formula  space group  method  result
Sr₃Ca₂Pd₂  C2/m, #12  r²SCAN  plasma frequency 2.27 eV; rms Fermi velocity 3.98 ×10⁵ m/s; resistivity times mean free path 41.4 ×10⁻¹⁶ Ω m²; lowest plasma frequency 1.84 eV; highest plasma frequency 2.62 eV; resistivity times mean free path along best axis 34.3 ×10⁻¹⁶ Ω m²
fresnoite-type K₂V₃O₈  -  r2SCAN+U  field gradient Vzz (K) -1.83 ×10²¹ V/m²; field gradient's asymmetry (K) 0.38; quadrupole coupling size (K) 2.67 MHz; highest NQR line (K) 1.37 MHz
MgFeSi₄O₁₀  P4/ncc, #130  HSE06  sizes of the largest moments within atomic spheres (Fe) 3.48 μB
SrAg₂Au₃  Cmcm, #63  r²SCAN  reflectance (450 nm) 54 %; reflectance (550 nm) 66 %; reflectance (633 nm) 67 %; reflectance (650 nm) 67 %
La₂Rh₆GeB  Pmmn, #59  r²SCAN  electrons per atom (filled shells, Ge 4s) 1.3; band centre from the Fermi level (filled shells, Ge 4s) -9.62 eV; electrons per atom (filled shells, Ge 4p) 2.8; band centre from the Fermi level (filled shells, Ge 4p) -3.70 eV; electrons per atom (filled shells, B 2p) 2.3; band centre from the Fermi level (filled shells, B 2p) -4.43 eV
Li₂Mg₃H₈  Cmce, #64  r²SCAN  energy of formation -0.29 eV per atom
Sr₃Mn₂PuO₉  P3̄m1, #164  r2SCAN+U  sizes of spin moments (with spin-orbit coupling, Mn) 2.69 μB; sizes of spin moments (with spin-orbit coupling, Pu) 3.12 μB
Rb₃Gd(PO₄)₂  P3̄m1, #164  r²SCAN  field gradient Vzz (Gd) 4.64 ×10²¹ V/m²; field gradient's asymmetry (Gd) 0.00; quadrupole coupling size (Gd) 143 MHz; highest NQR line (Gd) 71.3 MHz; field gradient Vzz (P) -2.61 ×10²¹ V/m²; field gradient's asymmetry (P) 0.00
Y₂ScAg₆  C2/m, #12  r²SCAN  interband ε2 (3 eV) 10; interband ε2 (5 eV) 6.5
In5Cl9  R-3c  r2SCAN+rVV10  energy above hull 19 meV/atom; cohesive energy 3.05 eV/atom; density 3.96 g/cm³
Sr₂Rh₃O₈  C2/m, #12  r²SCAN  elastic constant (C44) 50.8 GPa; elastic constant (C55) 55.6 GPa; elastic constant (C66) 17.9 GPa; elastic constant (C15) -5.8 GPa; elastic constant (C25) -1.1 GPa; elastic constant (C35) -6.9 GPa
AsTeBr  P3m1, #156  r2SCAN with spin–orbit coupling  r2SCAN gap with the coupling 0.93 eV